At the ωB97X-D3(BJ) level, gaseous TiCl4(PH3)⁻ (doublet, anion of: tetrachloro(phosphine)titanium) shows a Hirshfeld spin population on the phosphine ligand of 0.02. At the r2SCAN+rVV10 level, the reaction NH3(g) → NH2* + H* (dissociative adsorption; NH2 goes to the Al rest atom and H to the Al adatom) at an adatom and the nearest rest atom (bare Al and bare Al) on clean Al-adatom-reconstructed AlN(0001)-2×2 (1.00 nm² supercell) (remark: not checked against measurements) shows an adsorption energy before reaction (negative if bound) of -2.12 eV and a reaction energy (from the separated reactants to the product) of -2.11 eV. According to r2SCAN+rVV10, antipolar orthorhombic (Pbca) ZrO$_2$ doped with 6.25 cat.% In, charge-compensated by oxygen vacancies on 1.56% of the O sites (unstressed, disorder represented by a single Zr$_{30}$In$_2$O$_{63}$ quasirandom cell) has a volume per cation site of 33.81 Å³. At the HSE06 level, a Zn$_{\mathrm{Ga}}$-N$_{\mathrm{O}}$ pair in InGaZnO$_4$ (indium gallium zinc oxide) in P2/m, no. 10 (Ga and Zn ordered in rows, charge +3, spin 1/2, on the O site with 1 Ga and 3 In at a mean 2.15 Å, about C1 symmetry, nucleus: Ga with 5 O at 1.85 to 2.23 Å, 3.52 Å from the atom with the most spin) (remark: the isotropic part lacks core polarization) shows an isotropic ⁶⁹Ga hyperfine coupling a of 0.57 MHz and an axial ⁶⁹Ga hyperfine coupling b (A∥ = a + 2b) of 0.42 MHz. According to RPBE, SiH3Cl adsorbed on bare NiSi(010), in the setting Pnma, whose b is the shortest axis (coverage 0.89 per nm², intact) (remark: partly dissociated, with a bond stretched by over 18%; the thin slab distorts; the surface is metastable, as it has a lower form; at best metastable, as a reacted form is lower in r2SCAN+rVV10) has a shortest bond from adsorbate Cl to surface Ni of 2.35 Å. According to rev-vdW-DF2, the CH$_2$C(O)O adsorbate on Cu(111) has a shortest bond from adsorbate C to surface Cu of 2.13 Å, a shortest bond from adsorbate O to surface Cu of 2.01 Å, a C-H bond length within the adsorbate of 1.09 Å, a C-C bond length within the adsorbate of 1.44 Å and a longest C-O bond length within the adsorbate of 1.33 Å. At the HISS level, H_i in a-In-Ga-Zn-O (In:Ga:Zn = 5:1:3) (averaged across sites) (remark: a learned potential made the glass; not checked against measurements) shows a transition level below conduction band (+1/-1, counting only the hydride at -1) of -0.87 eV. According to LDA on r2SCAN+rVV10 geometries, a free-standing ZrO$_2$ slab (parent phase: non-polar orthorhombic Pbcn, orientation: (001), cation layers: 6) (1 adsorbed H$_2$O per face per 28 Å² surface unit cell, indices based on a 5.0 × 5.6 × 5.2 Å unit cell) (remark: not checked against measurements) has an energy of the crystal that it was cut from relative to the bulk monoclinic (P21/c) phase of 198.1 meV per cation. According to r2SCAN+rVV10, the reaction Ru(tmm)(CO)3 → C7H5O3Ru* + H* (by C-H scission; Ru(tmm)(CO)3 = tricarbonyl(trimethylenemethane)ruthenium) at a full inhibitor layer of butanethiol (bound by BuSH → C4H9S* + ½ H2; 5.4 per nm²), less one molecule per cell, on bare Pt(111) (1.67 nm² cell) (remark: an unconfirmed saddle) has a Bader charge of the reacting Pt atom at the transition state of 0.11 e, a Bader charge of the reacting C atom at the transition state of -0.21 e and a Bader charge of the reacting H atom at the transition state of 0.12 e. According to transition-state theory on r2SCAN+rVV10, the reaction SiH3CH3(g) → SiH2CH3* + H* (dissociative adsorption) at the two atoms of one dimer (bare Si and bare Si) on clean Si(001) 2×1 (2.36 nm² surface cell) (remark: this method missed its lab check on barriers) has a log10 of the rate of crossing the barrier in s⁻¹ (from the gas at 1 Torr, per free site, 400 °C) of 3.5, a log10 of the rate of crossing the barrier in s⁻¹ (from the gas at 1 Torr, per free site, 600 °C) of 3.2, a log10 of the rate of crossing the barrier in s⁻¹ (from the gas at 1 Torr, per free site, 800 °C) of 3.0, a log10 of the rate of crossing the barrier in s⁻¹ (from the gas at 1 Torr, per free site, 1000 °C) of 3.0, a log10 of the rate constant of crossing the barrier in s⁻¹ (from the adsorbed state, 400 °C) of 10.0 and a log10 of the rate constant of crossing the barrier in s⁻¹ (from the adsorbed state, 600 °C) of 10.6. According to rev-vdW-DF2, the dissociation step *CNC(CH3)(O)NC → *CH3C(O)NC + *CN on the (111) facet of Ni has a C-N distance in the transition state (breaking bond) of 1.74 Å, a magnitude of the transition state's imaginary frequency (rigid slab) of 332 cm-1, a net Bader charge on the adsorbate in the transition state of -1.15 e and a zero-point correction to the forward barrier of -0.02 eV. At the LC-ωPBE-D3(BJ)/SMD//B3LYP-D4 level, the aqueous cleavage of the Al-O bond of [C2H8AlO8]⁺ (SMILES O=C1[O][Al+:1](<-[OH2])(<-[OH2])(<-[OH2])(<-[OH2:2])[O]C1=O, between its mapped atoms) by water (3 extra explicit H2O, pure water, water-exchange reaction) (remark: this method missed its lab check) shows a Gibbs energy of the reactant complex relative to the separated reactants (25 °C) of -14.4 kJ/mol, a Gibbs energy of the transition state relative to the separated reactants (Al-O breaks, 25 °C) of 19.8 kJ/mol and a Gibbs energy of the product complex relative to the separated reactants (25 °C) of -20.0 kJ/mol. According to HSE06-D3(BJ)//r2SCAN+rVV10, a neutral Ge atom on Si's site in clean Si(001) 2×1 (2.36 nm² surface cell) (remark: r2SCAN+rVV10 missed its lab check) has a segregation energy from the ninth atomic layer to the sixth atomic layer (negative if favourable) of 0.00 eV. At the PBEsol on HSE06 geometries level, Mg on Ga's site next to a vacancy of N in wurtzite GaN in P63mc (charge +1, spin 1/2, about Cs symmetry, nucleus: Ga with 3 N at 1.89 Å, 3.55 Å from the atom with the most spin) (remark: this charge is never the stable one) shows a quadrupole coupling eQVzz/h of ⁶⁹Ga of 85.4 MHz and a net spin on the atom (in its Voronoi cell) of 0.128 electrons. At the r2SCAN on r2SCAN+rVV10 geometries level, the reaction Si-H + HCl → Si-Cl + H2 of one molecule with one Si-H bond in hydrogenated amorphous SiCN with 39 atomic percent hydrogen (simulated as Si$_{36}$N$_{22}$C$_{28}$H$_{54}$) (one site selected for low TS energy, d(Si–H) = 1.49 Å, attacked Si with 1 H, 1 N and 2 C neighbors, leaving H with 1 Si) (remark: barely checked against measurements; the glass is a bond-switching model; probably about 0.2 eV too low, to judge by coupled cluster on molecules) shows a transition-state energy (relative to the free gas and the empty glass) of 0.97 eV and an activation barrier (from the molecule's lowest state beside the bond) of 1.15 eV. At the optB88-vdW//rev-vdW-DF2 level, the reaction Ir(acac)(CO)2* + O* → Ir(CH3C(O)CC(CH3)O)(CO)2* + OH* on Ir(111) precovered with 5.0 O per nm² (1.61 nm² cell, acac: acetylacetonate) (remark: the same calculation in rev-vdW-DF2 missed its lab check on clean surfaces' barriers) shows an activation barrier from the separately adsorbed reactants of 1.89 eV.